DFT results

Within PBEsol, tetragonal LaMn₂Ge₂ (#139) is found to have a density ρ of 7.49 g/cm^3 and a density of states at the Fermi energy of 0.63 per eV per atom. Within r2SCAN+U, monoclinic MgCoMnF₆ (#12) is found to have a density ρ of 3.90 g/cm^3 and an energy relative to competing phases of 9 meV/atom.